Calculated properties

compound & case & theory & remark & C_Q(⁷¹Ga) [MHz] & asymmetry parameter η of the electric field gradient tensor \\
\hline
InGaZnO$_4$ (amorphous, low density, 5.53 g/cm³) & Ga atom (bonded to 4 O at 1.83 to 1.90 Å) (the 2nd highest in coupling of 4 such), melt-quench model no. 2, without defects & r2SCAN meta-GGA & such values missed their lab check; a learned potential made the glass & 19.9 & 0.14 \\